Computed values

r2SCAN predicts that Bi$_4$Ta$_6$Nb$_{14}$O$_{13}$ (space group P4/mmm, tetragonal) has a mass density of 10.19 g/cm^3, a cohesion energy of 6.43 eV/atom and a DOS(E$_F$) of 0.391 per eV per atom. HSE06 predicts that Hg5S4O14 (space group C2) has a calculated lowest direct bandgap of 3.49 eV and a calculated electronic band gap E$_g$ with SOC included of 3.42 eV.